DFT results

According to DFT (PBEsol), the Ni4Pd3Co2 (001) surface in C2/m (film thickness 22.0 Å) has a surface energy σ of 2.30 J/m².
According to r2SCAN+D3(BJ), the ZnSrO2 (10-10) surface in P3121 (film thickness 6.5 Å) has a surface energy σ of 1.22 J/m².
At the PET-OMat-S (machine-learned potential) level, the In2Ag8Mg (001) surface in C2/m (film thickness 12.6 Å) shows a surface energy σ of 0.71 J/m².
According to DFT (PBEsol), the Heusler GaCo2Fe (110) surface (film thickness 8.0 Å) has a surface energy σ of 2.38 J/m².
According to EAM (force field), the (0001) surface of D019 Co3Pt in P63/mmc (6.1 Å film) has a surface energy σ of 2.31 J/m².
According to DFT (r2SCAN), the AgMg2Ca3 (110) surface in P4/mmm (film thickness 5.2 Å) has a surface energy σ of 0.58 J/m².
According to N12, the (100) surface of LaRh2Si2 in I4/mmm (8.2 Å film) (remark: doubtful: it includes the strain energy of another functional's geometry) has a surface energy σ of 1.95 J/m².
According to MS0, the ZnNi2Y3 (101) surface in P4/mmm (film thickness 12.9 Å) (remark: doubtful: it includes the strain energy of another functional's geometry) has a surface energy σ of 1.50 J/m².
According to BEEF-vdW, the (100) surface of BaZn2Sb2 in P4/nmm (12.6 Å film) (remark: doubtful: it includes the strain energy of another functional's geometry) has a surface energy σ of 0.38 J/m².
At the r2SCAN+rVV10 level, the Co3FeGe (001) surface in Cmcm (film thickness 4.0 Å) (remark: doubtful: it includes the strain energy of another functional's geometry) shows a surface energy σ of 2.27 J/m².
According to DFT-LDA, the Co2MoTi3 (101) surface in P4/mmm (film thickness 5.7 Å) (remark: doubtful: it includes the strain energy of another functional's geometry) has a surface energy σ of 2.93 J/m².
At the DFT (PBEsol) level, the SrBaSi (110) surface in F-43m (film thickness 8.2 Å) shows a surface energy σ of 0.56 J/m².
At the DFT-LDA level, the Sn5STe4 (11-20) surface in R-3m (film thickness 4.4 Å) (remark: doubtful: it includes the strain energy of another functional's geometry) shows a surface energy σ of 0.31 J/m².
At the HISS level, the (100) surface of Ti5ZnGa2 in I4/mmm (4.0 Å film) (remark: doubtful: it includes the strain energy of another functional's geometry) shows a surface energy σ of 1.80 J/m².
According to PET-OMat-S (machine-learned potential), the Pt4BaB4 (001) surface in I4/m (film thickness 5.3 Å) has a surface energy σ of 1.14 J/m².
At the BLYP+D3(BJ) level, the CN (010) surface in Pnnm (film thickness 15.8 Å) (remark: doubtful: it includes the strain energy of another functional's geometry) shows a surface energy σ of 2.35 J/m².
At the DFT (r2SCAN) level, the ZnLi2GeO4 (010) surface in Pmn21 (film thickness 11.0 Å) shows a surface energy σ of 0.56 J/m².
According to r2SCAN-L, the SnCu2S3 (010) surface in Imm2 (film thickness 17.1 Å) (remark: doubtful: it includes the strain energy of another functional's geometry) has a surface energy σ of 0.33 J/m².
According to DFT (r2SCAN), the NiTaSi (100) surface in Pnma (film thickness 12.3 Å) has a surface energy σ of 3.14 J/m².
According to PET-MAD-S 1.6 (machine-learned potential), the (110) surface of TiNb2C2 in C2/c (13.3 Å film) has a surface energy σ of 3.29 J/m².
According to DFT (r2SCAN), the GaAuZr4N2 (11-20) surface in P-6m2 (film thickness 8.1 Å) has a surface energy σ of 1.80 J/m².
At the DFT (PBEsol) level, the Mo6Ta (0001) surface in R-3m (film thickness 6.4 Å) shows a surface energy σ of 3.57 J/m².
At the DFT (r2SCAN) level, the Hg2CdSeTe2 (010) surface in Cmc21 (film thickness 11.7 Å) shows a surface energy σ of 0.18 J/m².
According to DFT (r2SCAN), the Ni3Pt2Fe2 (001) surface in I4/mmm (film thickness 12.4 Å) (remark: doubtful: it includes the strain energy of another functional's geometry) has a surface energy σ of 2.52 J/m².